Computed values

monoclinic In3AuNi (P2/m) | r2SCAN | density 9.972 g/cm³ | mean distance to the nearest neighbour 2.729 Å | lattice constant a 5.549 Å | lattice constant b 4.510 Å | lattice constant c 7.993 Å | β of the conventional cell 92.18 °
In2CN2O2 (P-3m1) | PBEsol | density 5.732 g/cm³ | mean distance to the nearest neighbour 1.738 Å | lattice constant a 3.499 Å | lattice constant c 8.241 Å | mean distance from the In site to its 7 nearest neighbours 2.296 Å
Co2AgNi2Al5 (Amm2) | PBEsol | density 6.422 g/cm³ | mean distance to the nearest neighbour 2.465 Å | lattice constant a 2.900 Å | lattice constant b 4.134 Å | lattice constant c 20.62 Å | mean distance from the Ag site to its 14 nearest neighbours 2.743 Å
hexagonal Zn3Li2Ce (P6/mmm) | PBEsol | density 5.726 g/cm³ | mean distance to the nearest neighbour 2.685 Å | lattice constant a 5.233 Å | lattice constant c 4.281 Å | mean distance from the Li site to its 6 nearest neighbours 2.620 Å
MnGaSn (I4/mmm), spins alternating (100) planes | PBEsol | density 7.718 g/cm³ | mean distance to the nearest neighbour 2.641 Å
trigonal Mg7CdS5Se3 (P3m1) | r2SCAN | density 2.909 g/cm³ | mean distance to the nearest neighbour 2.478 Å | lattice constant a 4.095 Å | lattice constant c 26.72 Å | mean distance from the Mg site to its 4 nearest neighbours 2.504 Å
hexagonal ordered Mo0.75W0.25Se2 (P-6m2) | r²SCAN+D3(BJ) | density 7.395 g/cm³ | mean distance to the nearest neighbour 2.528 Å | lattice constant a 3.306 Å | lattice constant c 26.18 Å | mean distance from the W site to its 6 nearest neighbours 2.531 Å
NbMo2Si3C6 (P3m1) | r2SCAN | density 5.187 g/cm³ | mean distance to the nearest neighbour 1.942 Å | lattice constant a 3.162 Å | lattice constant c 16.31 Å | mean distance from the Nb site to its 4 nearest neighbours 2.050 Å
rhombohedral Al4Ni2Pt (R-3m) | r2SCAN | density 6.632 g/cm³ | mean distance to the nearest neighbour 2.425 Å | lattice constant a 3.715 Å | lattice constant c 26.42 Å | mean distance from the Al site to its first shell of neighbours 2.623 Å
trigonal ZnHgPbSe3 (P3m1) | HSE06 | density 6.490 g/cm³ | mean distance to the nearest neighbour 2.640 Å | lattice constant a 4.258 Å | lattice constant c 11.57 Å | mean distance from the Hg site to its 4 nearest neighbours 2.648 Å
IrCuMgGa (I-4m2) | r2SCAN | density 10.36 g/cm³ | mean distance to the nearest neighbour 2.658 Å | lattice constant a 4.007 Å | lattice constant c 6.984 Å | mean distance from the Mg site to its 12 nearest neighbours 2.716 Å
tetragonal LuBaTe2Cl (P4/mmm) | HSE06 | density 5.671 g/cm³ | mean distance to the nearest neighbour 2.975 Å | lattice constant a 5.887 Å | lattice constant c 5.094 Å | mean distance from the Cl site to its 2 nearest neighbours 2.547 Å
rhombohedral Mg5Cd2S7 (R3m) | r2SCAN | density 2.895 g/cm³ | mean distance to the nearest neighbour 2.458 Å | lattice constant a 4.044 Å | lattice constant c 69.34 Å | mean distance from the Mg site to its 4 nearest neighbours 2.457 Å
Bi6Se4S2Te3 (P-1) | HSE06+D3 | density 7.339 g/cm³ | mean distance to the nearest neighbour 2.857 Å | lattice constant a 7.262 Å | lattice constant b 7.259 Å | lattice constant c 10.29 Å
Li9Zn2 (C2/m) | r2SCAN | density 1.675 g/cm³ | mean distance to the nearest neighbour 2.789 Å | lattice constant a 14.71 Å | lattice constant b 4.200 Å | lattice constant c 6.445 Å | β of the conventional cell 105.9 °
monoclinic VRbP2O8 (C2/m) | HSE06 | density 3.043 g/cm³ | mean distance to the nearest neighbour 1.663 Å | lattice constant a 8.275 Å | lattice constant b 5.078 Å | lattice constant c 8.495 Å | β of the conventional cell 93.76 °
cubic CoNi4Nb (F-43m) | PBEsol | density 9.281 g/cm³ | mean distance to the nearest neighbour 2.427 Å | lattice constant a 6.516 Å | mean distance from the Ni site to its 6 nearest neighbours 2.304 Å
orthorhombic ordered Sn0.5Ge0.5Se (Imma) | r2SCAN | density 5.869 g/cm³ | mean distance to the nearest neighbour 2.880 Å | lattice constant a 8.229 Å | lattice constant b 11.65 Å | lattice constant c 8.246 Å
monoclinic Cd2Ca3Ge4 (C2/m) | r2SCAN | density 5.026 g/cm³ | mean distance to the nearest neighbour 2.770 Å | lattice constant a 11.68 Å | lattice constant b 4.365 Å | lattice constant c 8.549 Å | β of the conventional cell 105.6 °
AlGaTe2 (Cm) | HSE06+D3 | density 4.662 g/cm³ | mean distance to the nearest neighbour 2.564 Å | lattice constant a 7.084 Å | lattice constant b 12.27 Å | lattice constant c 8.972 Å | β of the conventional cell 105.3 °
tetragonal InMn2Ta (P4/mmm) | PBEsol | density 11.36 g/cm³ | mean distance to the nearest neighbour 2.647 Å | lattice constant a 3.150 Å | lattice constant c 5.976 Å | mean distance from the Mn site to its 9 nearest neighbours 2.688 Å
monoclinic Cd5ZnSe3Te3 (Pm) | HSE06 | density 5.565 g/cm³ | mean distance to the nearest neighbour 2.673 Å | lattice constant a 7.693 Å | lattice constant b 4.434 Å | lattice constant c 10.91 Å | β of the conventional cell 90.14 °
monoclinic MoZr2HfTe8 (C2/m) | r²SCAN+rVV10 | density 7.002 g/cm³ | mean distance to the nearest neighbour 2.844 Å | lattice constant a 27.81 Å | lattice constant b 3.866 Å | lattice constant c 6.720 Å | β of the conventional cell 104.0 °
orthorhombic cupric oxide (Cmce), optimized starting from the Cmc2_1 phase | r²SCAN+rVV10 | density 6.641 g/cm³ | mean distance to the nearest neighbour 1.961 Å | lattice constant a 3.913 Å | lattice constant b 5.190 Å | lattice constant c 7.835 Å | shortest distance from Cu to another atom 1.961 Å [measured: CuO (C2/c): density = 6.4 g/cm³ (293 to 298 K)]
Ca3ZrTiRuO9 (Amm2) | r2SCAN | density 4.527 g/cm³ | mean distance to the nearest neighbour 2.054 Å | lattice constant a 3.932 Å | lattice constant b 5.583 Å | lattice constant c 16.86 Å | mean distance from the Ca site to its first shell of neighbours 2.775 Å
tetragonal Hf4Ta3 (I4/mmm) | PBEsol | density 15.12 g/cm³ | mean distance to the nearest neighbour 2.939 Å | lattice constant a 3.572 Å | lattice constant c 21.63 Å | mean distance from the Hf site to its 8 nearest neighbours 2.973 Å
tetragonal Ir5Ag4 (I4/mmm) | r2SCAN | density 16.57 g/cm³ | mean distance to the nearest neighbour 2.713 Å | lattice constant a 2.752 Å | lattice constant c 36.86 Å | mean distance from the Ir site to its first shell of neighbours 2.874 Å
trigonal Ni2Ir7 (P-31m) | r2SCAN | density 19.95 g/cm³ | mean distance to the nearest neighbour 2.632 Å | lattice constant a 4.654 Å | lattice constant c 6.490 Å | mean distance from the Ir site to its 12 nearest neighbours 2.679 Å
cubic RhCs3F6 (Fm-3m) | HSE06 | density 4.688 g/cm³ | mean distance to the nearest neighbour 2.347 Å | lattice constant a 9.555 Å | shortest distance from Rh to another atom 1.982 Å
hexagonal AgPt5 (P-62m) | PBEsol | density 19.57 g/cm³ | mean distance to the nearest neighbour 2.744 Å | lattice constant a 4.789 Å | lattice constant c 4.628 Å | mean distance from the Ag site to its 12 nearest neighbours 2.802 Å
monoclinic ordered Sn0.5Ge0.5O2 (P21/c) | r2SCAN | density 6.618 g/cm³ | mean distance to the nearest neighbour 1.915 Å | lattice constant a 5.464 Å | lattice constant b 4.623 Å | lattice constant c 5.476 Å | β of the conventional cell 112.1 °
tetragonal GaCo4Ru3 (P4/mmm) | PBEsol | density 10.78 g/cm³ | mean distance to the nearest neighbour 2.524 Å | lattice constant a 3.602 Å | lattice constant c 7.230 Å | mean distance from the Ru site to its 8 nearest neighbours 2.533 Å